DFT results

## ThNi2B2C (I4/mmm, No. 139), Co-on-Ni substitution, 1 out of 10
r²SCAN+rVV10 results
density of states within about 0.4 eV of the Fermi level: 0.490 states/eV per atom

## ordered Si0.5Ge0.5 (Imm2, No. 44), S-on-Ge substitution (site 1 of 5), 10% S substitution
PBEsol0 results
theoretical widest gap near the Fermi level: 1.569 eV
theoretical gap between filled and empty levels: 1.569 eV
expt.: Si0.5Ge0.5 (alloy, amorphous): optical gap 1.43 eV (film, hydrogenated a-Si,Ge:H, about 50 at.% Ge, magnetron sputtered, Tauc plot)